{"formula": "tetragonal TaWSi4", "sg": "P4/mmm", "xc": "r²SCAN+rVV10", "shear modulus [GPa]": 187, "modulus of elasticity [GPa]": 435}
{"formula": "tetragonal PdCu3", "sg": "I4/mmm", "xc": "r²SCAN", "shear modulus [GPa]": 55, "modulus of elasticity [GPa]": 149}
{"formula": "AgMg2ScSe4", "sg": "Cmmm", "xc": "r²SCAN+rVV10", "shear modulus [GPa]": 35, "modulus of elasticity [GPa]": 90}
{"formula": "tetragonal PtSi3P4", "sg": "I-42m", "xc": "r²SCAN", "shear modulus [GPa]": 58, "modulus of elasticity [GPa]": 149}
{"formula": "tetragonal LaPt2Si2", "sg": "I4/mmm", "xc": "r²SCAN", "shear modulus [GPa]": 44, "modulus of elasticity [GPa]": 119}
{"formula": "tetragonal SmBiTe", "sg": "P4/nmm", "xc": "r²SCAN", "shear modulus [GPa]": 34, "modulus of elasticity [GPa]": 86}
{"formula": "Li4ZnGa2", "sg": "Cmcm", "xc": "r²SCAN", "shear modulus [GPa]": 34, "modulus of elasticity [GPa]": 80}
{"formula": "hexagonal Rh2B", "sg": "P6_3/mmc", "xc": "r²SCAN", "shear modulus [GPa]": 89, "modulus of elasticity [GPa]": 240}